Within r2SCAN meta-GGA, F hopping between interstitial positions in B4 ZnO (path: the lowest for long-range travel within one plane, charge -1) (remark: a rival form or path lies close; not checked against measurements) is found to have a lowest principal value of the saddle's elastic dipole less the ground state's orientation average (positive if it expands the crystal) of -0.6 eV, a middle principal value of the saddle's elastic dipole less the ground state's orientation average (positive if it expands the crystal) of 0.5 eV and a highest principal value of the saddle's elastic dipole less the ground state's orientation average (positive if it expands the crystal) of 4.1 eV. Vacancy-mediated N diffusion on the Si sublattice in diamond cubic Si in No. 227 (path: the lowest for long-range travel, charge -1) was studied in r2SCAN meta-GGA (remark: this method missed its lab check), where its lowest principal value of the saddle's elastic dipole less the ground state's orientation average (positive if it expands the crystal) equals -12.8 eV, its middle principal value of the saddle's elastic dipole less the ground state's orientation average (positive if it expands the crystal) equals 8.2 eV and its highest principal value of the saddle's elastic dipole less the ground state's orientation average (positive if it expands the crystal) equals 19.7 eV. Within HSE06 hybrid DFT, Ru hopping between interstitial positions in A-type La2O3 (path: the lowest for long-range travel within one plane, charge +1) (remark: the supercell may bias an open shell's anisotropy; not checked against measurements) is found to have a lowest principal value of the saddle's elastic dipole less the ground state's orientation average (positive if it expands the crystal) of 5.0 eV, a middle principal value of the saddle's elastic dipole less the ground state's orientation average (positive if it expands the crystal) of 8.2 eV and a highest principal value of the saddle's elastic dipole less the ground state's orientation average (positive if it expands the crystal) of 18.4 eV. Vacancy-mediated Zr diffusion on the Hf sublattice in baddeleyite-type HfO2 (path: the lowest for long-range travel along one line, charge -4) was studied in DFT (PBEsol) (remark: a rival form or path lies close; not checked against measurements), where its lowest principal value of the saddle's elastic dipole less the ground state's orientation average (positive if it expands the crystal) equals -18.9 eV, its middle principal value of the saddle's elastic dipole less the ground state's orientation average (positive if it expands the crystal) equals -1.0 eV and its highest principal value of the saddle's elastic dipole less the ground state's orientation average (positive if it expands the crystal) equals 3.2 eV. Within DFT (PBEsol), B migration by the interstitial mechanism in 4H-SiC in P63mc (path: the lowest for long-range travel within one plane, charge +1) (remark: not checked against measurements) is found to have a lowest principal value of the saddle's elastic dipole less the ground state's orientation average (positive if it expands the crystal) of 4.7 eV, a middle principal value of the saddle's elastic dipole less the ground state's orientation average (positive if it expands the crystal) of 10.2 eV and a highest principal value of the saddle's elastic dipole less the ground state's orientation average (positive if it expands the crystal) of 21.5 eV. Vacancy-mediated In diffusion on the C sublattice in C in No. 227 (path: the lowest for long-range travel, charge +1) was studied in HSE06 hybrid DFT (remark: the same calculation in r2SCAN missed its lab check), where its lowest principal value of the saddle's elastic dipole less the ground state's orientation average (positive if it expands the crystal) equals -17.4 eV, its middle principal value of the saddle's elastic dipole less the ground state's orientation average (positive if it expands the crystal) equals 20.6 eV and its highest principal value of the saddle's elastic dipole less the ground state's orientation average (positive if it expands the crystal) equals 60.4 eV. Cu hopping between interstitial positions in rutile SnO2 in No. 136 (path: the lowest for long-range travel along one line, charge +2) was studied in HSE06 hybrid DFT (remark: the supercell may bias an open shell's anisotropy; not checked against measurements), where its lowest principal value of the saddle's elastic dipole less the ground state's orientation average (positive if it expands the crystal) equals 0.6 eV, its middle principal value of the saddle's elastic dipole less the ground state's orientation average (positive if it expands the crystal) equals 1.3 eV and its highest principal value of the saddle's elastic dipole less the ground state's orientation average (positive if it expands the crystal) equals 1.3 eV. Mg migration by the interstitial mechanism in zinc-blende SiGe in F-43m (an ordered alloy, path: the lowest for long-range travel, charge +2) was studied in DFT (PBEsol) (remark: not checked against measurements), where its lowest principal value of the saddle's elastic dipole less the ground state's orientation average (positive if it expands the crystal) equals -1.5 eV, its middle principal value of the saddle's elastic dipole less the ground state's orientation average (positive if it expands the crystal) equals 4.5 eV and its highest principal value of the saddle's elastic dipole less the ground state's orientation average (positive if it expands the crystal) equals 4.5 eV. Within r2SCAN meta-GGA, B migration by the interstitial mechanism in cubic Sc2O3 in Ia-3 (path: the lowest for long-range travel, charge +3) (remark: a rival form or path lies close; not checked against measurements) is found to have a lowest principal value of the saddle's elastic dipole less the ground state's orientation average (positive if it expands the crystal) of -11.3 eV, a middle principal value of the saddle's elastic dipole less the ground state's orientation average (positive if it expands the crystal) of 1.4 eV and a highest principal value of the saddle's elastic dipole less the ground state's orientation average (positive if it expands the crystal) of 1.9 eV. Within DFT (PBEsol), vacancy-mediated Cr diffusion on the Ru sublattice in hcp Ru (path: the lowest for long-range travel) (remark: a rival form or path lies close; this method missed its lab check) is found to have a lowest principal value of the saddle's elastic dipole less the ground state's orientation average (positive if it expands the crystal) of 0.5 eV, a middle principal value of the saddle's elastic dipole less the ground state's orientation average (positive if it expands the crystal) of 1.3 eV and a highest principal value of the saddle's elastic dipole less the ground state's orientation average (positive if it expands the crystal) of 11.5 eV. Within r2SCAN meta-GGA, Ni migration by the interstitial mechanism in β-Ga2O3 in C2/m (path: the lowest for long-range travel along one line, charge +1) (remark: a rival form or path lies close; the supercell may bias an open shell's anisotropy; not checked against measurements) is found to have a lowest principal value of the saddle's elastic dipole less the ground state's orientation average (positive if it expands the crystal) of -4.6 eV, a middle principal value of the saddle's elastic dipole less the ground state's orientation average (positive if it expands the crystal) of -0.7 eV and a highest principal value of the saddle's elastic dipole less the ground state's orientation average (positive if it expands the crystal) of 3.6 eV. Cl migration by the interstitial mechanism in θ-Al2O3 in C2/m (path: the lowest for long-range travel along one line, charge -1) was studied in r2SCAN meta-GGA (remark: not checked against measurements), where its lowest principal value of the saddle's elastic dipole less the ground state's orientation average (positive if it expands the crystal) equals -16.9 eV, its middle principal value of the saddle's elastic dipole less the ground state's orientation average (positive if it expands the crystal) equals -2.6 eV and its highest principal value of the saddle's elastic dipole less the ground state's orientation average (positive if it expands the crystal) equals 16.2 eV. Within r2SCAN meta-GGA, C hopping between interstitial positions in fcc Ir in No. 225 (path: the lowest for long-range travel) (remark: the same calculation in PBEsol missed its lab check) is found to have a lowest principal value of the saddle's elastic dipole less the ground state's orientation average (positive if it expands the crystal) of -7.0 eV, a middle principal value of the saddle's elastic dipole less the ground state's orientation average (positive if it expands the crystal) of 13.1 eV and a highest principal value of the saddle's elastic dipole less the ground state's orientation average (positive if it expands the crystal) of 13.1 eV. Within r2SCAN meta-GGA, Au migration by the interstitial mechanism in beta-Si3N4 in P63/m (path: the lowest for long-range travel along one line, charge +1) (remark: not checked against measurements) is found to have a lowest principal value of the saddle's elastic dipole less the ground state's orientation average (positive if it expands the crystal) of -1.0 eV, a middle principal value of the saddle's elastic dipole less the ground state's orientation average (positive if it expands the crystal) of 0.7 eV and a highest principal value of the saddle's elastic dipole less the ground state's orientation average (positive if it expands the crystal) of 0.7 eV. Within r2SCAN meta-GGA, O migration by the interstitial mechanism in zinc-blende ZnS in F-43m (path: the lowest for long-range travel, charge 0) (remark: not checked against measurements) is found to have a lowest principal value of the saddle's elastic dipole less the ground state's orientation average (positive if it expands the crystal) of -1.5 eV, a middle principal value of the saddle's elastic dipole less the ground state's orientation average (positive if it expands the crystal) of -0.3 eV and a highest principal value of the saddle's elastic dipole less the ground state's orientation average (positive if it expands the crystal) of 2.0 eV. Within HSE06 hybrid DFT, Ga hopping between interstitial positions in rock salt MgO (path: the lowest for long-range travel, charge +3) (remark: a rival form or path lies close; not checked against measurements) is found to have a lowest principal value of the saddle's elastic dipole less the ground state's orientation average (positive if it expands the crystal) of -18.4 eV, a middle principal value of the saddle's elastic dipole less the ground state's orientation average (positive if it expands the crystal) of 9.5 eV and a highest principal value of the saddle's elastic dipole less the ground state's orientation average (positive if it expands the crystal) of 10.9 eV. Co hopping between interstitial positions in HfZrO4 in No. 7 (an ordered alloy, path: the lowest for long-range travel along one line, charge 0) was studied in r2SCAN meta-GGA (remark: a rival form or path lies close; the supercell may bias an open shell's anisotropy; not checked against measurements), where its lowest principal value of the saddle's elastic dipole less the ground state's orientation average (positive if it expands the crystal) equals 2.4 eV, its middle principal value of the saddle's elastic dipole less the ground state's orientation average (positive if it expands the crystal) equals 7.0 eV and its highest principal value of the saddle's elastic dipole less the ground state's orientation average (positive if it expands the crystal) equals 12.9 eV. Within DFT (PBEsol), vacancy-mediated Ta diffusion on the Cu sublattice in fcc Cu (path: the lowest for long-range travel) (remark: a rival form or path lies close; this method missed its lab check) is found to have a lowest principal value of the saddle's elastic dipole less the ground state's orientation average (positive if it expands the crystal) of -6.4 eV, a middle principal value of the saddle's elastic dipole less the ground state's orientation average (positive if it expands the crystal) of 0.4 eV and a highest principal value of the saddle's elastic dipole less the ground state's orientation average (positive if it expands the crystal) of 4.8 eV. Vacancy-mediated As diffusion on the N sublattice in wurtzite GaN in No. 186 (path: the lowest for long-range travel, charge +1) was studied in r2SCAN meta-GGA (remark: a rival form or path lies close; not checked against measurements), where its lowest principal value of the saddle's elastic dipole less the ground state's orientation average (positive if it expands the crystal) equals -3.0 eV, its middle principal value of the saddle's elastic dipole less the ground state's orientation average (positive if it expands the crystal) equals 1.6 eV and its highest principal value of the saddle's elastic dipole less the ground state's orientation average (positive if it expands the crystal) equals 16.9 eV. Ca hopping between interstitial positions in α-quartz SiO2 (path: the lowest for long-range travel along one line, charge +2) was studied in r2SCAN meta-GGA (remark: not checked against measurements), where its lowest principal value of the saddle's elastic dipole less the ground state's orientation average (positive if it expands the crystal) equals -3.0 eV, its middle principal value of the saddle's elastic dipole less the ground state's orientation average (positive if it expands the crystal) equals -0.6 eV and its highest principal value of the saddle's elastic dipole less the ground state's orientation average (positive if it expands the crystal) equals 4.9 eV. Zn migration by the vacancy mechanism in Al in Fm-3m (path: the lowest for long-range travel, on Al's site, paired with a vacancy of Al) was studied in r2SCAN meta-GGA (remark: a rival form or path lies close; the same calculation in PBEsol missed its lab check), where its lowest principal value of the saddle's elastic dipole less the ground state's orientation average (positive if it expands the crystal) equals 0.3 eV, its middle principal value of the saddle's elastic dipole less the ground state's orientation average (positive if it expands the crystal) equals 0.3 eV and its highest principal value of the saddle's elastic dipole less the ground state's orientation average (positive if it expands the crystal) equals 5.1 eV. Within DFT (PBEsol), Rh migration by the vacancy mechanism in Rh in Fm-3m (path: a nearest-neighbour hop) (remark: this method missed its lab check) is found to have a lowest principal value of the saddle's elastic dipole less the ground state's orientation average (positive if it expands the crystal) of -0.4 eV, a middle principal value of the saddle's elastic dipole less the ground state's orientation average (positive if it expands the crystal) of 2.0 eV and a highest principal value of the saddle's elastic dipole less the ground state's orientation average (positive if it expands the crystal) of 14.1 eV. Co hopping between interstitial positions in wurtzite AlN (path: the lowest for long-range travel within one plane, charge +1) was studied in r2SCAN meta-GGA (remark: the supercell may bias an open shell's anisotropy; not checked against measurements), where its lowest principal value of the saddle's elastic dipole less the ground state's orientation average (positive if it expands the crystal) equals 2.3 eV, its middle principal value of the saddle's elastic dipole less the ground state's orientation average (positive if it expands the crystal) equals 3.4 eV and its highest principal value of the saddle's elastic dipole less the ground state's orientation average (positive if it expands the crystal) equals 18.8 eV. Cl migration by the vacancy mechanism in α-quartz GeO2 in P3121 (path: the lowest for long-range travel along one line, on O's site, paired with a vacancy of O, charge +1) was studied in r2SCAN meta-GGA (remark: a rival form or path lies close; not checked against measurements), where its lowest principal value of the saddle's elastic dipole less the ground state's orientation average (positive if it expands the crystal) equals -3.2 eV, its middle principal value of the saddle's elastic dipole less the ground state's orientation average (positive if it expands the crystal) equals -0.9 eV and its highest principal value of the saddle's elastic dipole less the ground state's orientation average (positive if it expands the crystal) equals 2.2 eV. In migration by the vacancy mechanism in alpha-Ti in P63/mmc (path: the lowest for long-range travel within one plane, on Ti's site, paired with a vacancy of Ti) was studied in r2SCAN meta-GGA (remark: a rival form or path lies close; the same calculation in PBEsol missed its lab check), where its lowest principal value of the saddle's elastic dipole less the ground state's orientation average (positive if it expands the crystal) equals -6.4 eV, its middle principal value of the saddle's elastic dipole less the ground state's orientation average (positive if it expands the crystal) equals -1.5 eV and its highest principal value of the saddle's elastic dipole less the ground state's orientation average (positive if it expands the crystal) equals 5.0 eV. Within DFT (PBEsol), Ti migration by the interstitial mechanism in zinc-blende GaAs in F-43m (path: the lowest for long-range travel, charge +2) (remark: the same calculation in r2SCAN missed its lab check) is found to have a lowest principal value of the saddle's elastic dipole less the ground state's orientation average (positive if it expands the crystal) of 3.9 eV, a middle principal value of the saddle's elastic dipole less the ground state's orientation average (positive if it expands the crystal) of 5.5 eV and a highest principal value of the saddle's elastic dipole less the ground state's orientation average (positive if it expands the crystal) of 5.8 eV. B hopping between interstitial positions in monoclinic ZrO2 (path: the lowest for long-range travel along one line, charge +3) was studied in r2SCAN meta-GGA (remark: a rival form or path lies close; not checked against measurements), where its lowest principal value of the saddle's elastic dipole less the ground state's orientation average (positive if it expands the crystal) equals -14.0 eV, its middle principal value of the saddle's elastic dipole less the ground state's orientation average (positive if it expands the crystal) equals -6.2 eV and its highest principal value of the saddle's elastic dipole less the ground state's orientation average (positive if it expands the crystal) equals 5.0 eV. O hopping between interstitial positions in zinc blende InP in No. 216 (path: the lowest for long-range travel, charge 0) was studied in r2SCAN meta-GGA (remark: this method missed its lab check), where its lowest principal value of the saddle's elastic dipole less the ground state's orientation average (positive if it expands the crystal) equals -2.6 eV, its middle principal value of the saddle's elastic dipole less the ground state's orientation average (positive if it expands the crystal) equals -2.4 eV and its highest principal value of the saddle's elastic dipole less the ground state's orientation average (positive if it expands the crystal) equals 0.7 eV. Si hopping between interstitial positions in zinc blende GaP (path: the lowest for long-range travel, charge 0) was studied in HSE06 hybrid DFT (remark: a rival form or path lies close; not checked against measurements), where its lowest principal value of the saddle's elastic dipole less the ground state's orientation average (positive if it expands the crystal) equals -5.8 eV, its middle principal value of the saddle's elastic dipole less the ground state's orientation average (positive if it expands the crystal) equals -2.1 eV and its highest principal value of the saddle's elastic dipole less the ground state's orientation average (positive if it expands the crystal) equals 0.3 eV. Within RPBE, H hopping between interstitial positions in θ-TaN (path: the lowest for long-range travel along one line) (remark: a doubtful electronic state; not checked against measurements) is found to have a lowest principal value of the saddle's elastic dipole less the ground state's orientation average (positive if it expands the crystal) of -5.9 eV, a middle principal value of the saddle's elastic dipole less the ground state's orientation average (positive if it expands the crystal) of -0.7 eV and a highest principal value of the saddle's elastic dipole less the ground state's orientation average (positive if it expands the crystal) of 6.5 eV. Within HSE06 hybrid DFT, P migration by the vacancy mechanism in BN in F-43m (path: the lowest for long-range travel, on N's site, paired with a vacancy of N, charge +1) (remark: not checked against measurements) is found to have a lowest principal value of the saddle's elastic dipole less the ground state's orientation average (positive if it expands the crystal) of -10.4 eV, a middle principal value of the saddle's elastic dipole less the ground state's orientation average (positive if it expands the crystal) of -0.2 eV and a highest principal value of the saddle's elastic dipole less the ground state's orientation average (positive if it expands the crystal) of 37.2 eV. Ru hopping between interstitial positions in Si2N2O in No. 36 (path: the lowest for long-range travel along one line, charge +1) was studied in DFT (PBEsol) (remark: a rival form or path lies close; the supercell may bias an open shell's anisotropy; not checked against measurements), where its lowest principal value of the saddle's elastic dipole less the ground state's orientation average (positive if it expands the crystal) equals 2.5 eV, its middle principal value of the saddle's elastic dipole less the ground state's orientation average (positive if it expands the crystal) equals 4.4 eV and its highest principal value of the saddle's elastic dipole less the ground state's orientation average (positive if it expands the crystal) equals 8.9 eV.